crystal; space group; theory; atomic volume [A^3/atom]
orthorhombic LaZrNO2; I212121; DFT-r2SCAN; 14